| Compound | Space group | System | Theory | Remark | Result |
|---|---|---|---|---|---|
| orthorhombic BaAgP₃O₉ | P2₁2₁2₁ | - | DFT-r2SCAN | - | static k value 7 |
| chalcopyrite BeSnAs₂ | - | mobile holes (h⁺) | HSE06+SOC | - | Seebeck coefficient α for a doping density of 1e+18/cm³ at 900 K 600 μV/K; Seebeck coefficient α for a doping density of 1e+19/cm³ at 900 K 405 μV/K; Seebeck coefficient α for a doping density of 1e+20/cm³ at 900 K 224 μV/K; Seebeck coefficient α for a doping density of 1e+21/cm³ at 900 K 95 μV/K |
| tetragonal CaGaAlSe₄ | P4/nbm | T/K = 300 | r2SCAN+rVV10 | - | lattice thermal conductivity (κ_l) along [100] 1.8 W/m·K; lattice thermal conductivity along the b axis 1.8 W/m·K; κ_L along c 3.9 W/m·K |
| orthorhombic PrGaO₃ | - | T/K = 300 | DFT-r2SCAN | - | median free path ℓ of the phonons that carry heat 44 nm; median v_g of heat-carrying phonons 3.0 km s⁻¹; median phonon lifetime (heat-carrying modes) 13 ps |
| cubic CsBC₃BrF₉ | P2₁3 | - | DFT-r2SCAN | without LO-TO splitting | highest-frequency Γ mode without LO–TO splitting 1262 cm-1 |
| monoclinic La₃CuO₆ | P2/m | - | DFT-r2SCAN | - | √⟨u²⟩ per Cartesian component for La at 0 K 0.033 Å; √⟨u²⟩ per Cartesian component for Cu at 0 K 0.037 Å; √⟨u²⟩ per Cartesian component for O at 0 K 0.059 Å |
| rhombohedral In₂O₃ | - | - | DFT-r2SCAN | - | mean In on-site force constant 259 N/m; mean O on-site force constant 186 N/m |
| rhombohedral Cs₃(B₁₂H₁₂)Cl | R3̄m | T/K = 300 | DFT-r2SCAN | - | upper cut-off frequency enclosing 50% of the integrated spectral thermal conductivity κ(ω) 27 cm-1; upper cut-off frequency enclosing 90% of the integrated spectral thermal conductivity κ(ω) 62 cm-1 |
| monoclinic ScAs₃O₉ | Cc | - | DFT-r2SCAN | - | elastic stiffness constant C44 30.1 GPa; elastic stiffness constant C55 28.0 GPa; elastic stiffness constant C66 40.8 GPa; elastic stiffness constant C15 -11.4 GPa; elastic stiffness constant C25 -2.3 GPa; elastic stiffness constant C35 -2.8 GPa |
| tetragonal Mg₂Cd₃Se₅ | I4̄m2 | - | r2SCAN+rVV10 and r2SCAN | - | square of the largest thickness-shear coupling factor k 3.2 %; maximum effective transverse piezoelectric coefficient e_31,f 0.26 C/m²; maximum harvesting FOM (e_31,f)²/(ε_0ε_r) 0.9 GPa |
| β-Nb₂C | - | - | DFT-r2SCAN | - | atomic volume 14 Å³/atom |
| trigonal TmCrTeO₆ | P3̄1c | T/K = 600 | r2SCAN+U | - | 100 × F_cubic/F_harmonic at classical thermal displacements 19; percentage contribution of four-phonon processes to the scattering of heat-carrying phonons 7; wave-like tunneling share of κ_L in percent 6 |
| Sr2LaF7 | P3m1 | - | DFT-r2SCAN | - | static k value 11 |
| tetragonal TaRh₂Zn | I4/mmm | - | DFT-r2SCAN | - | electrical resistivity at 300 K 13 μΩ-cm |
| Ag3NbSe2S2 | Cmm2 | electrons | r2SCAN+SOC | - | Seebeck coefficient α for a doping density of 1e+18/cm³ at 300 K -626 μV/K; Seebeck coefficient α for a doping density of 1e+19/cm³ at 300 K -428 μV/K; Seebeck coefficient α for a doping density of 1e+20/cm³ at 300 K -237 μV/K; Seebeck coefficient α for a doping density of 1e+21/cm³ at 300 K -78 μV/K |
| cubic Gd₃Cu₃Sb₄ | I4̄3d | T/K = 300 | DFT-r2SCAN | - | upper cut-off frequency enclosing 50% of the integrated spectral thermal conductivity κ(ω) 37 cm-1; upper cut-off frequency enclosing 90% of the integrated spectral thermal conductivity κ(ω) 110 cm-1 |